First-principles data

According to r2SCAN, SrGe4Se2S3 (Immm) has a mean atomic volume of 22.6 A^3/atom. According to rVV10, orthorhombic LuGaTe3 (Cmc21) (remark: without LO-TO splitting) has a highest optical phonon frequency at Γ of 206 cm-1. At the QSGW level, tetragonal Ca2SSe (P-4m2) shows a calculated minimum vertical band gap of 5.439 eV. At the PET-MAD-S 1.6 (machine-learned potential) level, orthorhombic TiAl2 (Cmmm) (under biaxial strain of -3% in the (100) plane) shows a strain energy of 19.70 meV/atom and a direction-averaged in-plane stress σ_ip (positive for tension) of -7.089 GPa. At the TM level, monoclinic CsRb3AuICl2 (Pm) (remark: doubtful) shows a m_h* (harmonic average over directions) of 1.870 m_e. According to r2SCAN, Mg3ZrPt4 (Im-3m) has a calculated density of 11.89 g/cm^3, an average nearest-neighbor distance of 2.777 Å, a unit cell dimension a of 6.414 Å and a mean distance d_avg of the 8 nearest atoms from the Pt site of 2.777 Å. At the MACE-MPA-0 (machine-learned potential) level, tetragonal FeCo4Zn3 (P4/mmm) shows a mean atomic volume of 12.0 A^3/atom. At the PBEsol level, trigonal SrBiPO6 (P312) shows a G_VRH of 47.57 GPa, a Young's modulus (Voigt–Reuss–Hill average) of 123.9 GPa, a C11 of 232.4 GPa, a C12 of 120.8 GPa and a C13 of 51.16 GPa.